the 180° domain wall on (010) in polar orthorhombic (Pca21) HfO2, with the tetragonal pattern kept and the polar layers shifted by half a cell, at +1% biaxial strain across the polar axis; LDA on r²SCAN+rVV10 geometries (remark: not checked against measurements); domain wall energy per unit area: 389.7 mJ/m²; domain-wall migration barrier for a one-step shift of the whole wall, with O staying in its cation tetrahedron: 69.0 mJ/m²